1. TaLiO$_3$ (Pnma), V$_\text{Ta}$ defect: DFT-HSE06 (0/−) level relative to the valence band maximum 1.54 eV, (0/−) level's depth below the conduction band minimum 2.70 eV, (−/5−) level relative to the valence band maximum 1.96 eV, (−/5−) level's depth below the conduction band minimum 2.28 eV
2. half-Heusler SnNiTi(111) surface, terminated by Sn over Ni, from the bulk band edges: DFT-r2SCAN electron affinity χ 3.86 eV
3. VP2O7 (P21), (001) surface, ending in O (out of PO2) over PO (out of PO2) and O: r²SCAN+U vertical relaxation of surface oxygen (negative towards the centre of the slab) 0.08 Å
4. cubic Sc$_2$O$_3$, Dy$_\text{Sc}$ defect, position 24d, fractional coordinates 0.29, 0, 0.25, growth limit with the lowest E$_{form}$ for this defect: r²SCAN with HSE06 band edges formation energy in the 0 charge state with the Fermi level at the valence band maximum 0.41 eV
5. Fe$_{0.25}$In$_{1.75}$O$_3$ (R-3c), random solid solution: r²SCAN+U mixing energy 18.7 meV atom⁻¹, interaction parameter of mixing Ω$_{mix}$ 0.429 eV per shared site, density ρ 7.02 g cm⁻³, excess volume relative to Vegard's law 0.2 %
6. beta-Si$_3$N$_4$, V$_\text{Si}$ defect, under the most favorable growth conditions for the defect: r²SCAN with HSE06 band edges midgap formation energy 7.28 eV
7. GeSiS3 (P21/c), As on Ge's site: DFT-HSE06 (remark: further charges may be stable) (+/−) level relative to the valence band maximum 1.66 eV, (+/−) level's depth below the conduction band minimum 1.24 eV
8. InGaZnO4 (P2/m), W on In's site next to interstitial H, an ordered alloy: PBE0 (remark: W_In–H_i(+4) may not be converged; W_In(+3) may not be converged) binding energy of the complex (positive = bound) for (W$_\text{In}$-H$_\text{i}$)$^{4+}$ formed from W$_\text{In}^{3+}$ + H$_\text{i}^{+}$ -0.66 eV